Simulation summary

Fe2AuAl3 (P4/mmm) by r²SCAN → V/N 13.3 Å³/atom
tetragonal NiPt (I4$_1$/amd) by r²SCAN → reflectance at 450 nm 64 %, reflectance at 550 nm 71 %, reflectance at 633 nm 73 %, reflectance at 650 nm 73 %
cubic KAg$_3$TiS$_4$ (P$\bar{4}$3m) by r²SCAN+rVV10 → S 3p electron count per atom (filled states) 4.9, occupied S 3p band center relative to the valence band maximum -3.02 eV
Rb3NaTh2S6 (C2/m) by r²SCAN+rVV10 → V/N 29.1 Å³/atom
monoclinic C$_4$H$_8$CuN$_4$O$_8$ (C2/c) by r²SCAN+rVV10 → B/G ratio 2.03, P-wave velocity V$_P$ 4.68 km/s, shear-wave speed c$_s$ 2.55 km/s, average acoustic velocity 2.85 km/s, Debye temperature T$_D$ 405 K, minimal lattice thermal conductivity (k$_{min}$) 1.2 W/m-K
CaAgF6 (P-1) by r²SCAN → energy above the ground-state hull 37 meV/atom, cohesive energy 3.45 eV/atom, mass density 3.93 g cm⁻³
La2Au6Zn (P-3m1) by r²SCAN → bare plasma frequency ω$_{pl}$ 4.72 eV, √⟨v_F²⟩ 6.75 ×10⁵ m/s, λ × ρ$_0$ 15.9 ×10⁻¹⁶ Ω m², lowest Drude plasma frequency 4.65 eV, maximum plasma frequency 4.76 eV, ρλ product along the best axis 15.8 ×10⁻¹⁶ Ω m²
ZrFeSi (Pnma) by r²SCAN → B$_0$ 152 GPa